DFT results

crystal, symmetry, case, method, remark, result
Ni4Mn3Co, P4/mmm, -, PBEsol, not the ground state, average volume per atom 10.5 A^3/atom
PtLuSi, Pnma, -, PBEsol, -, θ_D from elastic constants 304.2 K
AlTi4N2S, P-6m2, -, HSE12s, -, average volume per atom 12.3 A^3/atom
Cd3HgSe4, R3m, on the lattice of Cd3HgS4, r²SCAN, -, mean nearest-neighbour (NN) spacing 2.548 Å; average nearest-neighbor distance at the 4-coordinate Se site 2.551 Å
Os3As2, P-3m1, -, HSE06, -, bulk modulus K 252 GPa
NiRu2, P-3m1, "biaxially strained by +2.4% in the (0001) plane, cell otherwise fixed", HSE06, -, calculated bandgap 0.00 eV
Cu2MgGeTe4, I-42m, -, optPBE-vdW, -, bulk modulus K 43 GPa
AlNi2Ta, Fm-3m, fixed HfNi2Al cell, HISS, -, magnetization M 0.03 Bohr magnetons per atom